Computed values

[r2SCAN] InGaZnO4 (amorphous, low density, 5.53 g/cm³), O atom (bonded to 3 In; to 3 In and 1 Zn without the defect; 2.47 Å from the defect) at an O vacancy holding one H (charge -1; as H on metal; the missing O was bonded to 4 In; nearest metals In at 1.9 Å, In at 2.0 Å, In at 2.5 Å, In at 2.7 Å and Ga at 3.6 Å) (remark: such values missed their lab check; a learned potential made the glass; metals trap two of the electrons, and in HSE06 such forms are almost never as stable as charge +1; includes a lasting rearrangement of the glass): ¹⁷O quadrupole coupling constant (C_Q) = -4.39 MHz, electric field gradient asymmetry parameter = 0.39